Within LDA, InGaSb2Se2Te4 (space group Pm) (remark: doubtful: it includes the strain energy of another functional's geometry) is found to have a mixing energy relative to InSbSeTe2 and GaSbSeTe2 in the R3m structure of 1.112 meV/atom.